DFT results

Q: What does r2SCAN+rVV10 give for non-crystalline Hf-Mg-Sr-O-N (cation ratio Hf:Mg:Sr = 80:12:8, N/(N+O) = 0.06) (remark: a learned potential made the glass)?
A: The material density is 8.637 g/cm^3, the elastic modulus is 142 GPa, the mean coordination of the cations is 6.23, the mean bond length ⟨d⟩ is 2.150 Å and the energy of formation is -3.51 eV/atom.